Relaxed structures from a DFT study of interstitial O near the interface of Al2SiO5 on GaN(0001)

They can include metastable forms and reference structures, such as a clean host or a free molecule. Learned potentials proposed many of the starting structures, and made any amorphous part.

A periodic cell (Al30Ga75H4N75O77Si15, charge +2), relaxed in r2SCAN:
276
Lattice="11.4785 0 0 -0.4415 11.47 0 0.5053 -0.5656 23.5528" pbc="T T T"
N 3.594 0.903 0.022
N 0.449 1.681 0.047
N 7.237 8.596 0.029
N 8.077 5.543 0.07
N 10.321 7.822 0.051
N 0.971 10.212 0.051
N 9.374 10.864 0.081
O 2.002 7.676 0.233
Ga 8.446 0.72 0.509
Ga 5.38 1.496 0.503
Ga 7.546 3.727 0.546
Ga 10.636 2.988 0.628
Ga 4.488 4.514 0.571
Ga 1.347 5.07 0.615
Ga 9.881 5.978 0.607
Ga 6.731 6.812 0.62
Ga 5.903 9.886 0.564
Ga 2.825 10.558 0.605
Ga 2.247 2.156 0.663
Ga 3.949 7.653 0.743
Ga 8.92 9.072 0.712
Ga -0.366 11.44 0.737
Ga 0.388 8.59 0.831
N 8.474 0.692 2.485
N 5.396 1.448 2.481
N 7.593 3.744 2.512
N 4.503 4.509 2.541
N 1.426 5.306 2.53
N 5.859 9.893 2.531
N 2.29 2.203 2.591
N 10.684 2.993 2.575
N 9.831 6.045 2.562
N 6.73 6.811 2.579
N 3.67 7.587 2.628
N 8.951 9.1 2.629
N 2.759 10.621 2.567
N -0.348 11.394 2.647
N 0.535 8.376 2.68
Ga 6.721 0.201 3.184
Ga 3.645 0.942 3.202
Ga 8.908 2.475 3.178
Ga 5.83 3.232 3.163
Ga 2.753 4.002 3.198
Ga 11.139 4.773 3.219
Ga 8.051 5.521 3.186
Ga 4.98 6.266 3.226
Ga 1.889 7.072 3.217
Ga 7.158 8.597 3.215
Ga 4.101 9.39 3.24
Ga 9.347 10.901 3.238
Ga 0.526 1.723 3.253
Ga 10.242 7.81 3.28
Ga 1.012 10.167 3.3
N 6.724 0.192 5.138
N 8.927 2.474 5.129
N 5.834 3.24 5.119
N 2.743 4.001 5.146
N 8.054 5.532 5.14
N 3.631 0.944 5.156
N 0.54 1.709 5.192
N 11.15 4.771 5.155
N 4.958 6.292 5.159
N 1.874 7.07 5.162
N 10.264 7.834 5.205
N 7.161 8.601 5.162
N 4.079 9.371 5.177
N 0.995 10.141 5.221
N 9.367 10.896 5.177
Ga 11.57 -0.071 5.849
Ga 8.486 0.702 5.802
Ga 5.394 1.466 5.785
Ga 2.311 2.221 5.819
Ga 10.689 2.988 5.794
Ga 7.598 3.744 5.771
Ga 4.511 4.51 5.788
Ga 1.436 5.283 5.802
Ga 9.819 6.038 5.795
Ga 6.721 6.809 5.787
Ga 3.647 7.576 5.806
Ga 0.561 8.35 5.839
Ga 8.924 9.113 5.817
Ga 5.842 9.88 5.813
Ga 2.763 10.641 5.853
N 8.502 0.696 7.746
N 5.387 1.47 7.727
N 10.701 2.986 7.738
N 7.604 3.74 7.72
N 4.505 4.516 7.731
N 1.44 5.283 7.742
N 9.836 6.043 7.73
N 6.712 6.805 7.73
N 3.649 7.572 7.746
N 11.57 -0.085 7.804
N 2.309 2.213 7.781
N 0.574 8.364 7.787
N 8.935 9.102 7.761
N 5.834 9.875 7.757
N 2.756 10.626 7.803
Ga 8.057 5.536 8.322
Ga 6.723 0.206 8.354
Ga 3.648 0.936 8.422
Ga 0.528 1.708 8.405
Ga 8.942 2.482 8.382
Ga 5.829 3.254 8.371
Ga 2.755 4.012 8.403
Ga 11.159 4.765 8.369
Ga 4.949 6.286 8.409
Ga 1.896 7.062 8.401
Ga 10.279 7.829 8.374
Ga 7.161 8.586 8.378
Ga 4.075 9.334 8.443
Ga 9.354 10.878 8.436
Ga 0.996 10.148 8.484
N 8.079 5.553 10.242
N 6.718 0.232 10.273
N 8.954 2.496 10.337
N 5.821 3.272 10.312
N 11.172 4.76 10.312
N 1.904 7.059 10.327
N 10.315 7.816 10.312
N 7.154 8.572 10.315
N 3.647 0.926 10.382
N 0.509 1.7 10.362
N 2.745 4.013 10.365
N 4.945 6.267 10.361
N 4.074 9.305 10.393
N 9.319 10.861 10.409
N 0.988 10.181 10.488
Ga 5.411 1.473 10.943
Ga 2.293 2.213 10.892
Ga 7.603 3.8 10.863
Ga 9.835 6.042 10.868
Ga 6.722 6.782 10.905
Ga 0.591 8.333 10.948
Ga 5.847 9.891 10.904
Ga 8.447 0.719 10.966
Ga 10.703 3.012 10.988
Ga 4.505 4.515 11.048
Ga 1.436 5.307 10.969
Ga 8.916 9.029 11.009
Ga 11.496 -0.057 11.056
Ga 3.644 7.528 11.125
Ga 2.82 10.607 11.125
H 9.048 8.658 12.49
O 6.036 10.339 12.612
O 7.583 3.827 12.709
O 9.793 5.671 12.706
O 6.844 6.403 12.684
O 0.986 8.215 12.743
O 8.368 1.076 12.831
O 5.473 1.811 12.802
O 2.252 2.078 12.752
O 11.107 0.371 12.906
O 11.113 3.16 12.884
O 4.175 4.163 12.907
O 1.183 5.466 12.861
O 3.584 7.075 12.899
O 3.327 10.521 12.89
Al 7.133 2.253 13.409
Al 0.628 1.782 13.518
Al 11.143 4.835 13.495
Al 8.196 5.423 13.519
Al 3.884 2.242 13.592
Al 2.169 6.647 13.795
Al 9.528 0.177 13.882
O 8.166 10.08 14.014
Si 6.476 10.072 14.1
Si 0.579 8.84 14.176
Al 6.363 7.049 14.289
Si 4.3 4.768 14.439
Si 2.888 10.831 14.394
O 10.518 8.883 14.476
O 1.36 10.221 14.454
O 8.141 7.033 14.616
O 5.95 8.654 14.638
O 3.481 0.933 14.7
O 8.758 4.481 14.901
O 5.57 5.608 14.854
Al 8.862 8.621 14.854
O 7.172 2.389 15.079
O 4.143 3.249 15.118
O 2.943 5.472 15.081
O 1.185 7.554 15.063
O 6.518 -0.279 15.16
O 0.798 1.754 15.187
O 11.184 5.27 15.262
O 9.75 0.748 15.464
O 3.582 10.299 15.842
Si 9.765 4.779 16.051
Al 0.094 6.784 16.392
O 8.632 9.192 16.435
Al 1.1 0.94 16.616
Si 6.733 2.436 16.567
Al 5.211 11.061 16.644
Al 3.765 2.329 16.676
O 5.383 1.492 16.832
Al 2.713 4.973 16.919
O 0.764 10.677 16.89
Al 9.506 1.299 17.025
O 10.077 3.435 16.952
O 1.64 3.541 17.032
O 9.705 6.149 16.967
O 6.618 3.884 17.215
O 2.737 1.032 17.322
O 1.473 6.2 17.344
O 11.187 8.198 17.349
Al 2.675 10.692 17.381
O 7.809 1.6 17.537
O 3.933 6.64 17.613
O 3.987 3.853 17.683
O 6.719 6.803 17.722
Al 11.642 3.276 17.821
Si 8.15 9.679 17.838
O 6.538 10.104 17.754
O 11.282 1.414 17.927
Si 0.406 9.473 17.933
O 2.047 9.106 18.125
O 9.376 -0.302 18.225
Al 8.432 6.753 18.208
O 4.23 10.817 18.212
Al 2.448 7.38 18.262
Si 5.32 6.91 18.489
Al 5.531 4.072 18.555
O 8.446 8.443 18.859
Al 5.442 10.058 19.215
O 11.259 10.183 19.213
Al 10.748 0.124 19.261
O 11.281 4.079 19.349
O 8.779 5.326 19.274
O 4.961 8.295 19.296
Al 7.5 1.705 19.372
O 9.111 2.538 19.498
O 5.355 5.582 19.518
O 6.171 2.812 19.621
Si 9.655 4.091 19.717
O 7.093 0.044 19.942
O 2.065 7.003 19.863
O 10.638 0.873 20.914
O 2.337 4.614 21.001
O 5.338 10.018 21.09
Si 2.404 6.227 21.178
O 1.741 -0.38 21.295
O 1.367 2.517 21.267
O 9.989 3.827 21.348
O 9.398 7.267 21.325
O 7.599 1.916 21.352
O 4.584 2.495 21.394
Al 0.391 4.162 21.365
O 0.306 5.999 21.37
O 6.331 7.473 21.352
O 2.919 9.007 21.401
O 8.03 9.839 21.354
Al 9.374 2.116 21.531
Si 6.194 2.888 21.497
O 6.629 4.44 21.503
Al 5.645 5.854 21.454
O 3.994 6.627 21.476
Al 4.601 8.418 21.51
O 0.249 8.625 21.457
Si 6.748 10.796 21.47
Al 3.022 3.134 21.689
Al 7.925 8.117 21.668
Al 0.788 0.956 21.751
Si 10.9 7.291 21.834
Si 1.517 9.59 21.817
H 4.062 0.342 22.553
H 8.564 4.981 22.603
H 9.883 10.234 22.613
N 2.187 6.094 23.003
N 7.179 -0.337 23.254
N 9.426 1.915 23.427
N 6.286 2.691 23.42
N 11.635 4.125 23.424
N 3.204 3.344 23.549
N 5.476 5.725 23.529
N 4.68 8.774 23.498

A periodic cell (Al30Ga75H4N75O77Si15, charge +2), relaxed in r2SCAN:
276
Lattice="11.4785 0 0 -0.4415 11.47 0 0.5053 -0.5656 23.5528" pbc="T T T"
N 3.593 0.93 0.048
N 10.321 7.83 0.034
N 0.471 1.665 0.054
N 2.703 3.974 0.059
N 8.071 5.558 0.061
N 0.946 10.143 0.056
N 9.364 10.876 0.061
O 3.632 9.207 0.434
Ga 8.492 0.777 0.499
Ga 5.402 1.495 0.516
Ga 7.576 3.741 0.544
Ga 6.14 9.954 0.542
Ga 10.682 3.011 0.634
Ga 4.527 4.479 0.581
Ga 1.369 5.242 0.626
Ga 9.876 5.993 0.59
Ga 6.714 6.838 0.616
Ga 3.505 7.221 0.615
Ga 2.228 2.237 0.694
Ga 0.595 8.313 0.671
Ga 8.994 9.062 0.701
Ga -0.39 11.404 0.726
Ga 2.531 10.796 0.818
N 8.464 0.695 2.472
N 5.387 1.445 2.486
N 7.596 3.744 2.508
N 4.508 4.497 2.546
N 9.827 6.039 2.549
N 3.604 7.527 2.543
N 5.846 9.887 2.463
N 2.287 2.203 2.614
N 10.686 2.982 2.581
N 1.418 5.291 2.573
N 6.722 6.817 2.566
N 0.562 8.336 2.597
N 8.948 9.101 2.615
N -0.359 11.384 2.638
N 2.71 10.657 2.671
Ga 6.711 0.196 3.177
Ga 8.908 2.476 3.181
Ga 5.839 3.232 3.173
Ga 2.747 4.006 3.211
Ga 11.131 4.764 3.223
Ga 8.05 5.527 3.179
Ga 4.969 6.27 3.193
Ga 10.264 7.809 3.237
Ga 7.16 8.593 3.201
Ga 4.077 9.34 3.151
Ga 9.335 10.899 3.233
Ga 3.644 0.975 3.264
Ga 0.519 1.709 3.263
Ga 1.853 7.05 3.266
Ga 0.946 10.11 3.307
N 6.713 0.182 5.125
N 8.919 2.466 5.129
N 5.831 3.234 5.123
N 8.046 5.529 5.131
N 4.946 6.291 5.133
N 7.152 8.6 5.143
N 4.07 9.351 5.113
N 3.628 0.945 5.191
N 0.534 1.698 5.201
N 2.739 3.993 5.158
N 11.139 4.762 5.161
N 1.862 7.064 5.192
N 10.263 7.83 5.176
N 0.971 10.12 5.224
N 9.358 10.892 5.17
Ga 8.477 0.693 5.801
Ga 5.396 1.462 5.799
Ga 2.299 2.219 5.84
Ga 10.68 2.981 5.8
Ga 7.596 3.742 5.773
Ga 4.507 4.509 5.786
Ga 1.425 5.269 5.814
Ga 9.812 6.038 5.788
Ga 6.711 6.804 5.773
Ga 3.642 7.571 5.803
Ga 8.921 9.102 5.803
Ga 5.824 9.867 5.792
Ga 2.753 10.618 5.83
Ga 11.559 -0.08 5.857
Ga 0.543 8.337 5.859
N 8.492 0.688 7.743
N 5.381 1.464 7.735
N 10.691 2.979 7.743
N 7.598 3.736 7.72
N 4.499 4.513 7.729
N 9.828 6.04 7.725
N 6.702 6.798 7.716
N 3.641 7.565 7.741
N 5.82 9.868 7.738
N 11.561 -0.093 7.809
N 2.299 2.207 7.794
N 1.431 5.275 7.752
N 0.562 8.355 7.799
N 8.928 9.094 7.75
N 2.746 10.613 7.787
Ga 8.049 5.534 8.319
Ga 6.713 0.195 8.353
Ga 3.638 0.922 8.419
Ga 0.516 1.7 8.413
Ga 8.931 2.475 8.384
Ga 5.821 3.251 8.373
Ga 2.75 4.007 8.41
Ga 11.147 4.76 8.374
Ga 4.942 6.282 8.408
Ga 1.888 7.056 8.407
Ga 10.267 7.823 8.384
Ga 7.151 8.58 8.365
Ga 4.066 9.326 8.437
Ga 9.342 10.868 8.437
Ga 0.987 10.138 8.488
N 8.07 5.548 10.24
N 6.706 0.223 10.272
N 8.943 2.489 10.341
N 5.811 3.266 10.314
N 11.163 4.755 10.319
N 1.896 7.052 10.335
N 10.304 7.812 10.321
N 7.143 8.565 10.299
N 3.635 0.914 10.383
N 0.498 1.693 10.369
N 2.738 4.006 10.371
N 4.937 6.26 10.361
N 4.066 9.297 10.385
N 9.306 10.855 10.409
N 0.978 10.169 10.498
Ga 5.399 1.466 10.942
Ga 2.284 2.205 10.895
Ga 7.594 3.795 10.862
Ga 9.826 6.038 10.871
Ga 6.714 6.778 10.9
Ga 5.84 9.879 10.895
Ga 8.434 0.711 10.969
Ga 10.692 3.006 10.992
Ga 1.429 5.299 10.975
Ga 0.583 8.321 10.963
Ga 8.902 9.022 11.014
Ga 11.483 -0.065 11.059
Ga 4.498 4.51 11.054
Ga 3.639 7.522 11.127
Ga 2.813 10.595 11.124
H 9.01 8.672 12.498
O 6.042 10.309 12.605
O 7.57 3.827 12.708
O 9.787 5.672 12.713
O 6.834 6.406 12.684
O 8.347 1.072 12.836
O 5.455 1.81 12.8
O 2.236 2.083 12.755
O 0.979 8.183 12.771
O 11.089 0.367 12.909
O 11.1 3.157 12.892
O 4.163 4.162 12.917
O 1.182 5.458 12.872
O 3.578 7.073 12.903
O 3.32 10.462 12.886
Al 7.113 2.253 13.409
Al 0.615 1.777 13.52
Al 11.137 4.832 13.499
Al 8.185 5.424 13.518
Al 3.868 2.243 13.603
Al 2.152 6.665 13.795
Al 9.511 0.176 13.886
O 8.149 10.083 14.049
Si 6.46 10.069 14.103
Si 0.562 8.83 14.196
Al 6.347 7.047 14.289
Si 4.281 4.77 14.447
O 1.336 10.222 14.444
Si 2.875 10.811 14.38
O 10.502 8.875 14.485
O 8.124 7.026 14.623
O 3.466 0.909 14.669
O 5.945 8.653 14.659
O 8.761 4.472 14.89
O 5.562 5.601 14.858
Al 8.845 8.614 14.863
O 6.476 -0.261 15.132
O 7.13 2.407 15.079
O 4.097 3.256 15.135
O 2.945 5.509 15.1
O 1.17 7.555 15.101
O 0.785 1.734 15.193
O 11.197 5.254 15.276
O 9.739 0.752 15.464
O 3.559 10.284 15.839
Si 9.767 4.767 16.04
Al 0.098 6.768 16.435
O 8.667 9.16 16.462
Al 5.605 -0.365 16.61
Al 1.07 0.842 16.579
Si 6.689 2.449 16.568
Al 3.648 2.386 16.726
O 5.326 1.525 16.837
O 10.105 3.392 16.898
Al 2.761 5.026 16.942
O 0.754 10.591 16.886
Al 9.511 1.391 16.995
O 1.75 3.511 16.976
O 9.7 6.131 16.961
O 6.617 3.897 17.227
O 2.697 0.985 17.309
O 1.461 6.172 17.422
O 11.18 8.145 17.447
Al 2.661 10.65 17.386
O 7.799 1.625 17.523
Al 11.714 3.257 17.739
O 4 3.883 17.732
O 3.9 6.643 17.666
O 6.715 6.817 17.721
O 6.55 10.123 17.723
Si 8.163 9.698 17.841
O 11.306 1.405 17.895
Si 0.401 9.439 17.988
O 9.378 -0.286 18.231
Al 8.438 6.761 18.213
O 2.042 9.077 18.197
O 4.227 10.815 18.197
Al 2.405 7.336 18.404
Si 5.321 6.89 18.49
Al 5.547 4.066 18.578
O 8.42 8.458 18.879
Al 10.757 0.153 19.245
O 11.33 4.106 19.225
Al 5.487 10.118 19.171
O 11.266 10.208 19.238
O 8.816 5.33 19.267
O 4.963 8.307 19.298
Al 7.546 1.738 19.356
O 9.159 2.56 19.481
O 5.374 5.578 19.525
O 6.19 2.804 19.638
Si 9.745 4.114 19.673
O 7.125 0.075 19.916
O 2.144 7.024 20.038
O 10.691 0.9 20.904
O 5.402 10.025 21.04
O 2.363 4.697 21.235
O 9.477 7.293 21.245
O 6.437 7.421 21.227
Al 4.672 8.347 21.195
O 1.816 -0.366 21.321
O 7.655 1.926 21.342
O 1.424 2.549 21.289
O 10.098 3.849 21.305
O 8.074 9.862 21.341
O 4.611 2.531 21.427
O 0.392 6.035 21.448
O 0.32 8.641 21.446
Si 6.799 10.825 21.439
Al 9.435 2.154 21.511
Si 6.233 2.888 21.498
Al 0.47 4.209 21.487
O 6.683 4.434 21.504
Al 5.685 5.839 21.462
Si 2.408 6.32 21.455
O 4.066 6.649 21.509
O 3.031 9.056 21.472
Al 7.997 8.119 21.577
Al 0.842 0.974 21.743
Al 3.061 3.178 21.757
Si 10.946 7.316 21.831
Si 1.587 9.597 21.825
H 4.016 0.304 22.584
H 8.544 4.996 22.594
H 9.873 10.247 22.594
N 5.099 8.756 23.107
N 7.228 -0.289 23.227
N 9.474 1.956 23.413
N 6.322 2.675 23.418
N 2.282 6.462 23.358
N 11.679 4.157 23.465
N 5.491 5.71 23.518
N 7.825 8.011 23.519

A periodic cell (Al30Ga75H4N75O77Si15, charge +2), relaxed in r2SCAN:
276
Lattice="11.4785 0 0 -0.4415 11.47 0 0.5053 -0.5656 23.5528" pbc="T T T"
N 3.607 0.96 0.024
O 4.014 9.368 0.02
N 9.392 10.862 0.025
N 2.729 3.993 0.059
N 8.122 5.539 0.097
N 7.517 8.322 0.215
Ga 8.465 0.727 0.486
Ga 5.382 1.578 0.536
Ga 7.614 3.716 0.546
Ga 5.671 10.108 0.51
Ga 10.698 3.022 0.597
Ga 4.526 4.548 0.574
Ga 1.441 5.303 0.611
Ga 9.931 6.012 0.584
Ga 3.689 7.514 0.559
Ga 0.691 8.345 0.623
Ga 2.723 10.669 0.648
Ga 2.244 2.232 0.672
Ga 9.215 9.049 0.666
Ga -0.326 11.419 0.67
Ga 6.719 6.665 0.799
N 5.845 9.891 2.433
N 8.485 0.686 2.458
N 5.4 1.469 2.489
N 10.702 2.989 2.547
N 7.615 3.735 2.505
N 4.523 4.515 2.535
N 9.85 6.043 2.544
N 3.646 7.574 2.513
N 2.299 2.207 2.591
N 1.447 5.311 2.555
N 0.596 8.344 2.553
N 8.985 9.092 2.57
N 2.769 10.637 2.562
N -0.332 11.387 2.588
N 6.734 6.766 2.685
Ga 7.18 8.599 3.149
Ga 6.729 0.199 3.157
Ga 3.649 0.955 3.214
Ga 0.533 1.711 3.232
Ga 8.932 2.464 3.165
Ga 5.85 3.249 3.178
Ga 2.761 4.007 3.192
Ga 11.163 4.769 3.202
Ga 8.097 5.498 3.222
Ga 4.942 6.282 3.228
Ga 1.899 7.071 3.231
Ga 10.306 7.808 3.223
Ga 4.094 9.351 3.181
Ga 1.001 10.123 3.237
Ga 9.366 10.898 3.198
N 6.723 0.18 5.106
N 8.933 2.462 5.115
N 5.841 3.238 5.124
N 2.751 3.993 5.142
N 11.157 4.76 5.143
N 7.166 8.604 5.107
N 4.082 9.353 5.126
N 9.374 10.888 5.138
N 3.634 0.937 5.154
N 0.543 1.697 5.172
N 8.07 5.518 5.158
N 4.943 6.292 5.155
N 1.878 7.068 5.167
N 10.281 7.829 5.158
N 0.994 10.122 5.171
Ga 11.578 -0.086 5.82
Ga 8.489 0.686 5.777
Ga 5.4 1.456 5.777
Ga 2.31 2.215 5.811
Ga 10.694 2.979 5.783
Ga 7.609 3.731 5.777
Ga 4.512 4.507 5.79
Ga 1.44 5.275 5.797
Ga 9.838 6.037 5.786
Ga 6.722 6.807 5.757
Ga 3.644 7.574 5.812
Ga 0.561 8.344 5.831
Ga 8.932 9.099 5.777
Ga 5.843 9.865 5.782
Ga 2.76 10.622 5.818
N 8.49 0.683 7.723
N 5.381 1.455 7.721
N 10.695 2.976 7.73
N 7.599 3.727 7.722
N 4.499 4.509 7.731
N 1.436 5.277 7.742
N 9.834 6.039 7.722
N 6.703 6.797 7.706
N 3.638 7.563 7.748
N 8.931 9.09 7.726
N 5.829 9.861 7.731
N 11.569 -0.098 7.777
N 2.301 2.205 7.774
N 0.562 8.354 7.779
N 2.747 10.609 7.776
Ga 6.714 0.187 8.343
Ga 8.05 5.532 8.304
Ga 3.634 0.918 8.402
Ga 0.519 1.693 8.389
Ga 8.935 2.466 8.368
Ga 5.818 3.243 8.361
Ga 2.748 4.003 8.399
Ga 11.152 4.758 8.362
Ga 4.943 6.281 8.403
Ga 1.883 7.059 8.405
Ga 10.267 7.826 8.373
Ga 7.161 8.574 8.357
Ga 4.071 9.326 8.428
Ga 9.348 10.867 8.402
Ga 0.987 10.133 8.471
N 8.061 5.539 10.232
N 6.697 0.208 10.274
N 8.937 2.477 10.33
N 5.801 3.256 10.305
N 11.158 4.752 10.313
N 1.879 7.057 10.342
N 10.281 7.813 10.315
N 7.152 8.555 10.294
N 3.62 0.904 10.371
N 0.492 1.685 10.352
N 2.73 3.999 10.367
N 4.926 6.255 10.366
N 4.068 9.292 10.38
N 9.305 10.864 10.367
N 0.97 10.158 10.488
Ga 7.587 3.783 10.836
Ga 8.434 0.698 10.945
Ga 5.383 1.457 10.916
Ga 2.273 2.197 10.885
Ga 9.816 6.033 10.854
Ga 6.709 6.771 10.89
Ga 5.843 9.861 10.892
Ga 11.475 -0.073 11.035
Ga 10.687 2.998 10.969
Ga 4.49 4.498 11.048
Ga 1.425 5.296 10.967
Ga 0.556 8.319 10.966
Ga 8.902 9.039 11.009
Ga 3.628 7.52 11.123
Ga 2.806 10.581 11.107
H 9.065 8.899 12.527
O 6.143 10.176 12.617
O 2.208 2.066 12.747
O 7.563 3.795 12.685
O 9.771 5.667 12.704
O 6.815 6.391 12.681
O 8.316 1.006 12.835
O 5.423 1.782 12.78
O 0.832 8.164 12.797
O 11.064 0.335 12.9
O 11.08 3.143 12.879
O 4.136 4.14 12.927
O 1.18 5.448 12.872
O 3.535 7.094 12.91
O 3.293 10.389 12.88
Al 7.084 2.217 13.368
Al 0.584 1.758 13.507
Al 11.129 4.822 13.472
Al 8.164 5.395 13.494
Al 3.839 2.217 13.599
Al 2.13 6.656 13.813
Al 9.485 0.11 13.874
Si 0.493 8.812 14.236
Si 6.424 10.011 14.153
Al 6.312 7.012 14.289
O 8.116 10.035 14.278
O 1.267 10.218 14.432
Si 2.823 10.773 14.357
Si 4.247 4.738 14.458
O 3.44 0.865 14.634
O 8.087 6.978 14.64
O 5.904 8.605 14.733
O 10.461 8.831 14.69
O 8.755 4.44 14.864
O 5.535 5.563 14.86
O 7.038 2.429 15.031
Al 8.794 8.535 15.02
O 6.366 -0.274 15.099
O 2.929 5.507 15.126
O 1.163 7.554 15.129
O 0.757 1.74 15.189
O 4.038 3.23 15.154
O 11.204 5.242 15.259
O 9.745 0.728 15.432
O 3.475 10.244 15.83
Si 9.768 4.765 15.995
Al 0.996 0.786 16.544
Si 6.619 2.476 16.522
Al 0.093 6.761 16.456
Al 5.5 -0.362 16.581
O 8.581 8.743 16.746
Al 3.558 2.415 16.774
O 10.102 3.374 16.837
O 5.277 1.542 16.857
Al 9.514 1.532 16.873
O 9.7 6.115 16.925
O 0.681 10.54 16.903
O 1.764 3.503 17.004
Al 2.755 5.047 16.965
O 6.58 3.911 17.218
O 2.621 0.963 17.279
O 7.805 1.681 17.422
Al 2.58 10.621 17.374
O 1.457 6.176 17.464
O 11.138 8.084 17.542
Al 11.701 3.232 17.729
O 3.896 6.695 17.74
O 6.703 6.891 17.721
O 6.468 10.115 17.675
O 3.99 3.924 17.774
O 11.229 1.387 17.858
Si 8.046 9.708 17.906
Si 0.341 9.409 18.038
Al 8.443 6.864 18.118
O 9.296 -0.334 18.203
O 4.136 10.812 18.165
O 1.979 9.067 18.252
Si 5.328 6.973 18.529
Al 2.38 7.335 18.482
Al 5.551 4.142 18.594
O 8.225 8.559 19.125
Al 10.659 0.137 19.23
Al 7.47 1.784 19.202
O 11.249 4.085 19.17
Al 5.414 10.222 19.178
O 8.834 5.452 19.271
O 4.997 8.39 19.343
O 11.159 10.186 19.253
O 9.022 2.629 19.535
O 5.452 5.657 19.561
O 6.837 0.218 19.712
O 6.224 2.904 19.67
Si 9.698 4.179 19.7
O 2.194 7.014 20.132
O 10.717 0.968 20.833
Al 8.066 8.626 20.981
O 5.505 10.131 21.101
O 8.156 10.433 21.092
O 6.553 7.613 21.247
Al 4.745 8.506 21.244
O 1.804 -0.335 21.252
O 1.432 2.63 21.256
O 10.063 3.821 21.311
O 2.401 4.791 21.302
O 11.553 5.979 21.262
O 9.467 7.696 21.335
Si 7.213 -0.231 21.372
O 7.57 1.654 21.382
O 4.604 2.591 21.399
O 0.433 8.614 21.382
O 3.093 9.161 21.376
Al 9.418 2.119 21.471
Si 6.217 2.923 21.505
Al 0.435 4.273 21.511
O 6.791 4.443 21.507
Al 5.892 5.946 21.488
Si 2.66 6.383 21.515
O 4.259 6.77 21.523
Al 0.863 1.029 21.679
Al 3.057 3.235 21.767
Si 10.949 7.36 21.769
Si 1.631 9.635 21.767
H 4.067 0.38 22.556
H 8.542 5.017 22.634
H 9.886 10.255 22.556
N 7.431 8.573 23.006
N 7.15 -0.229 23.262
N 2.426 6.542 23.331
N 9.475 1.924 23.379
N 6.332 2.737 23.395
N 0.994 1.125 23.548
N 11.733 4.19 23.462
N 5.563 5.772 23.508
N 10.965 7.238 23.536
N 1.521 9.601 23.549
